DFT results

At the HSE12s level, tetragonal Cd5ZnNi4Pd2 in I4/mmm (under an applied pressure of 6 GPa) shows a calculated energy band gap of 0.00 eV.

According to LDA, rhombohedral Zn4Co2Mn in R-3m has a calculated energy band gap of 0.00 eV.

According to B1WC, monoclinic Sn2Cd2S3Se in Cm (with the lattice vectors of Sn2Pb2S3Se) has a calculated energy band gap of 1.09 eV.

According to HSE06, monoclinic InLuSi2O7 in C2 has a calculated energy band gap of 5.42 eV.

At the rev-vdW-DF2 level, trigonal CaSbAsO6 in P312 shows a calculated energy band gap of 3.22 eV.

According to HISS, tetragonal AlPdMg5 in P4/mmm (with the lattice vectors of Mg5PdIn) has a calculated energy band gap of 0.00 eV.

According to LDA, MgSnTe in F-43m (on the lattice of MgPtTe) has a calculated energy band gap of 0.00 eV.

At the PBEsol level, monoclinic PbTl2HgBr4 in C2/m ((010) plane strained biaxially by -0.75%) shows a calculated energy band gap of 1.60 eV.

According to r2SCAN, cubic Cs3PS4 in I-43m has a calculated energy band gap of 3.09 eV.

At the TASK level, BeZnSe2 in P3m1 shows a calculated energy band gap of 3.86 eV.

At the PBEsol level, tetragonal RuZnAs in P4/nmm shows a calculated energy band gap of 0.00 eV.

Experiment gives unstrained BaO (rocksalt, Fm-3m) a band gap of 4.0 eV. At the B3LYP level, NiAs-type BaO in P63/mmc (-1.2% uniaxial strain along [1-100]) shows a calculated energy band gap of 4.21 eV.

According to HSE06, In2CO in P-4m2 (remark: doubtful) has a calculated energy band gap of 0.39 eV.

According to r2SCAN, tetragonal Cu5Cr in P4/mmm (remark: not the ground state; doubtful) has a calculated energy band gap of 0.00 eV.

According to r2SCAN, orthorhombic VTiGe4 in F222 has a calculated energy band gap of 0.00 eV.

According to GW (G0W0@r2SCAN), SnSi2 in I-4m2 has a calculated energy band gap of 0.76 eV.

According to PBEsol, PdSeO4 in C2/c has a calculated energy band gap of 1.33 eV.

According to r2SCAN, tetragonal BeMg3P2O in P4/mmm has a calculated energy band gap of 0.24 eV.

At the DD-r2SCANH level, CsRb2Ir3Se6 in Cm (on the lattice of CsRb2Ir3S6) shows a calculated energy band gap of 2.12 eV.

At the PBEsol level, monoclinic Ag2Te2Se in C2/m ([100], [010] shear strain component = +2.4%) shows a calculated energy band gap of 0.00 eV.

At the HSEsol level, HgAsP in P3m1 (remark: doubtful: so small a gap may close between the k-points) shows a calculated energy band gap of 0.03 eV.

According to optPBE-vdW, rhombohedral Bi3SbSe3Te3 in R3m has a calculated energy band gap of 0.35 eV.

According to PBEsol, orthorhombic Ga2Ni3Fe3 in Fmmm (remark: doubtful: it relaxed to a cell whose proportions differ from the given one's by over 8%) has a calculated energy band gap of 0.00 eV.

According to HSE06, AgHTe in P21/m (on the lattice of NaHTe) has a calculated energy band gap of 1.41 eV.